First-principles data

Compound, Symmetry, Method, Remark, Result
tetragonal MoIrPt, I4mm, PET-OMAD-S (machine-learned potential), -, "c44 145.8 GPa; νH 0.298; isotropic aggregate VP 5.067 km/s; speed of sound (shear waves, polycrystal) 2.720 km/s; Debye characteristic temperature from elastic data 369.3 K"
cubic Rb2AuBr, Fm-3m, DFT (PBEsol), -, "c44 8.62 GPa; νH 0.247; isotropic aggregate VP 2.297 km/s; speed of sound (shear waves, polycrystal) 1.332 km/s; Debye characteristic temperature from elastic data 136.2 K"
Co2Mn3O8, P63mc, DFT (PBEsol), not the ground state, "c44 78.36 GPa; max. Γ phonon freq. (computed cell) 678.7 cm⁻¹; largest local spin magnetic moment μ_spin 2.308 Bohr magnetons; νH 0.315; isotropic aggregate VP 7.539 km/s; speed of sound (shear waves, polycrystal) 3.920 km/s"
rhombohedral BaPdInGa, R3m, PET-MAD-S 1.6 (machine-learned potential), -, "c44 21.13 GPa; νH 0.322; isotropic aggregate VP 3.505 km/s; speed of sound (shear waves, polycrystal) 1.794 km/s; Debye characteristic temperature from elastic data 199.8 K"
cubic NbV2Mo, F-43m, DFT (PBEsol), -, "c44 22.85 GPa; directionally averaged bare plasma frequency 7.635 eV; ρ × λ (directional average) 4.529 10⁻¹⁶ Ω m²; νH 0.414; isotropic aggregate VP 5.617 km/s; speed of sound (shear waves, polycrystal) 2.152 km/s"
trigonal In3Al3As2Sb4, P3m1, PET-MAD-S 1.6 (machine-learned potential), -, "c44 22.18 GPa; νH 0.290; estimated Vickers hardness (empirical correlation) 3.737 GPa; isotropic aggregate VP 4.127 km/s; speed of sound (shear waves, polycrystal) 2.244 km/s; Debye characteristic temperature from elastic data 240.1 K"
ScPdSi, P63/mmc, DFT (PBEsol), -, c44 60.32 GPa; directionally averaged bare plasma frequency 5.231 eV; intraband plasma frequency ωp (E ∥ ab) 4.018 eV; c-axis Drude plasma frequency 7.057 eV; ρ × λ (directional average) 11.47 10⁻¹⁶ Ω m²; ab-plane ρ × λ 19.40 10⁻¹⁶ Ω m²
tetragonal SrCu2O4, I41/a, PET-OMat-S (machine-learned potential), -, "c44 47.74 GPa; νH 0.316; isotropic aggregate VP 5.679 km/s; speed of sound (shear waves, polycrystal) 2.948 km/s; Debye characteristic temperature from elastic data 424.4 K"
tetragonal Mg4RhZn, P4/mmm, SevenNet-l3i5 (machine-learned potential), -, "c44 33.42 GPa; νH 0.354; isotropic aggregate VP 3.867 km/s; speed of sound (shear waves, polycrystal) 1.838 km/s; Debye characteristic temperature from elastic data 234.0 K"
tetragonal MoPt3Zn2, P4/mmm, PET-OMat-S (machine-learned potential), -, "c44 81.51 GPa; νH 0.326; isotropic aggregate VP 4.412 km/s; speed of sound (shear waves, polycrystal) 2.243 km/s; Debye characteristic temperature from elastic data 304.1 K"
tetragonal LaAu4, I4/mmm, PET-OMat-S (machine-learned potential), -, "c44 9.52 GPa; νH 0.434; isotropic aggregate VP 2.850 km/s; speed of sound (shear waves, polycrystal) 0.975 km/s; Debye characteristic temperature from elastic data 117.6 K"
trigonal CaMg2N2O8, P-3, MACE-MPA-0 (machine-learned potential), -, "c44 15.42 GPa; νH 0.356; isotropic aggregate VP 6.355 km/s; speed of sound (shear waves, polycrystal) 3.002 km/s; Debye characteristic temperature from elastic data 434.5 K"
tetragonal CaRu2SiGe, I4mm, SevenNet-l3i5 (machine-learned potential), -, "c44 34.20 GPa; νH 0.329; isotropic aggregate VP 5.262 km/s; speed of sound (shear waves, polycrystal) 2.659 km/s; Debye characteristic temperature from elastic data 339.5 K"
tetragonal MgGeP2, I-42d, DFT (PBEsol), -, "c44 44.56 GPa; νH 0.308; isotropic aggregate VP 6.021 km/s; speed of sound (shear waves, polycrystal) 3.173 km/s; Debye characteristic temperature from elastic data 377.4 K"
trigonal PbRe2O6, P-31m, DFT (PBEsol), doubtful, "c44 39.40 GPa; νH 0.335; isotropic aggregate VP 4.033 km/s; speed of sound (shear waves, polycrystal) 2.009 km/s; Debye characteristic temperature from elastic data 278.8 K"
trigonal LiCaScF6, P3, PET-MAD-S 1.6 (machine-learned potential), -, "c44 62.68 GPa; νH 0.290; isotropic aggregate VP 6.588 km/s; speed of sound (shear waves, polycrystal) 3.584 km/s; Debye characteristic temperature from elastic data 543.6 K"